With r2SCAN meta-GGA, we obtain for a rhenium atom occupying a copper lattice site (site 1 of 2) in famatinite Cu3SbS4 (1-in-12 replacement) (remark: doubtful) a substitution energy of 1.62 eV.

Calculations on a phosphorus atom occupying a sulfur lattice site (site 6 of 6) in Cd4Hg3S6Se (P1) (1-in-12 replacement) with r²SCAN+D3(BJ)-ATM (remark: doubtful: it includes the strain energy of another functional's geometry) yield a substitution energy of 2.05 eV.